Formula, Space group, System, measured, Functional, Remark, Result
rhombohedral Ac₆OsO₁₂, No. 148, -, -, r2SCAN, the magnetic order is undecided, magnetic moment 0.1 μ_B/atom
TiFeP, P-62m, -, -, r2SCAN, -, computed energy gap 0.0 eV
cubic Ti₇NbN₈, No. 225, neutral nitrogen vacancy (VN), -, r2SCAN, -, change in total cell magnetization due to one vacancy 0.00 Bohr magnetons
chalcopyrite AgAlSe2, I-42d, -, band gap 2.55 eV (chalcopyrite), HSE06, -, computed energy gap 2.3 eV
pyrite-type Ir₃Te₈, No. 148, -, -, r2SCAN, -, calculated density 9.66 g/cc; energy above the convex hull of competing phases 26 meV atom⁻¹; cohesive energy 3.88 eV/atom; total density of states (TDOS) at E_F 0.30 per eV per atom
AuCr7N16, Amm2, -, -, HSE06, -, computed energy gap 0.0 eV
monoclinic Sc₆SbS₅, No. 12, -, -, r²SCAN+rVV10, -, elongation of the equilibrium crystal habit 1; flatness of the minimum-surface-energy crystal shape 1.01; fraction of the Wulff shape covered by the predominant {hkl} family 67 %; Wulff-averaged surface energy 0.71 J m-2; formation energy at a particle size of 5 nm -1.806 eV/atom; sphericity of the Wulff shape 0.81
hexagonal LuPt₂Cu₃, No. 191, -, -, r²SCAN+rVV10, -, magnetic moment 0.0 μ_B/atom